DFT results

According to r2SCAN, Ni6CuAgIn4 [I4/mmm] (on the lattice of Ni6CuAgAl4) has a calculated band gap of 0.00 eV.
At the r2SCAN level, MgZnSi2P4O16 [C2/m] shows a mean electron effective mass of 0.51 m_e.
According to LDA, Ti3Pt3GeSi2 [Imm2] (remark: doubtful: it includes the strain energy of another functional's geometry) has a formation energy of -0.94 eV/atom.
At the LDA level, monoclinic ordered GeSe₀.₂₅Te₀.₇₅ [Pm, No. 6] (remark: doubtful: the gap is so narrow that the bands may be inverted) shows a hole mass (harmonic mean over directions) of 0.137 m_e.
At the r2SCAN level, ZrTaGa4 [P6/mmm] (on the lattice of ZrScGa4) shows a density of states within about 0.2 eV of the Fermi level of 0.689 states/eV per atom.
At the PBEsol level, monoclinic Ag1 Bi1 Ni3 Pb2 [Cm, No. 8] (on the lattice of Ni3AgSn2Bi) shows a calculated band gap of 0.00 eV.
According to PET-OMat-S (machine-learned potential), tetragonal Ce1 Co1 Sb2 [P4/nmm, No. 129] (-0.8% biaxial strain in the (110) plane) has a volume of 22.5 Å³/atom.
According to HISS, orthorhombic Pb1 S2 Sn1 [Amm2, No. 38] (+2% biaxial strain in the (001) plane) (remark: doubtful: the k-points may have missed a band edge, or a crossing of bands) has a mean electron effective mass of 0.21 m_e.